Computed values

[Stillinger-Weber (force field)] tetragonal ordered CdS0.25Se0.25Te0.5 (I-42m, tetragonal): bulk modulus B0 = 48 GPa
[MACE-MPA-0 (machine-learned potential)] trigonal Ta4Nb5 (P-3m1, trigonal): bulk modulus B0 = 174 GPa
[GGA-PBEsol] monoclinic HgPb2I4 (C2/m, monoclinic): bulk modulus B0 = 6 GPa
[MACE-MPA-0 (machine-learned potential)] Lu2AlSn3O6 (C2/m): bulk modulus B0 = 112 GPa